Within DFT-PBEsol, a (100) slab of Fe5Ni7 (C2/m, monoclinic) (5.3 Å slab) is found to have a work function of 4.75 eV.

Within DFT (r2SCAN), Hf2PtAl2 (P4/mbm, tetragonal) is found to have a lattice constant a of 6.429 Å and a lattice constant c of 4.290 Å.